DFT results

Al1 P1 Se1 Zn1 in R3m by r2SCAN → mean atomic volume 21.5 A^3/atom